Calculated properties

formula	theory	remark	reaction energy with each species adsorbed separately [eV]
surface reaction Ta(CH3)3Cl2* + Al(CH3)2* ⟶ Ta(CH3)3Cl* + Al(CH3)2Cl* on the Al-terminated Al3Ta(110) slab	rev-vdW-DF2	this method puts whole depositions too far uphill; an adsorbed state has a lower form, perhaps behind a barrier	-2.24
elementary step SiBr2CH3* + * → CH3* + SiBr2* on tetragonal MoSi2(112) with Si termination	r2SCAN+rVV10//rev-vdW-DF2	not checked against measurements	-0.22